rVV10 run on PoSbBr (No. 156) finished: Voigt–Reuss–Hill shear modulus = 15.53 GPa, VRH-averaged elastic modulus E = 40.01 GPa, C11 = 57.26 GPa, C12 = 18.17 GPa, C13 = 22.75 GPa, C33 = 43.22 GPa
MACE-MPA-0 (machine-learned potential) run on Al5AsSb4 (Imm2) finished: Voigt–Reuss–Hill shear modulus = 25.99 GPa, VRH-averaged elastic modulus E = 67.39 GPa, Voigt-Reuss-Hill Poisson ratio ν_VRH = 0.296, empirically estimated Vickers hardness = 3.925 GPa, polycrystalline P-wave velocity = 4.699 km/s, vt (polycrystal) = 2.528 km/s
PBEsol+D3 run on Al2CuLiSe4 (No. 121) finished: Voigt–Reuss–Hill shear modulus = 21.80 GPa, VRH-averaged elastic modulus E = 58.45 GPa, C11 = 78.40 GPa, C12 = 55.38 GPa, C13 = 49.77 GPa, C33 = 83.28 GPa
PBEsol run on FeMn3Ni4 (No. 139) finished: Voigt–Reuss–Hill shear modulus = 53.84 GPa, VRH-averaged elastic modulus E = 143.9 GPa, maximum phonon frequency at Γ (simulation cell) = 318.5 1/cm, Voigt-Reuss-Hill Poisson ratio ν_VRH = 0.337, polycrystalline P-wave velocity = 5.161 km/s, vt (polycrystal) = 2.561 km/s